Simulation summary

Mg2 Sc2 Te5 (C2/m) by r2SCAN => magnetic moment per atom 0.00 μB per atom
Ca5MgFe4(CO2)2(CO3)12 (P1) by r2SCAN+U => magnetic moment per atom 0.00 μB per atom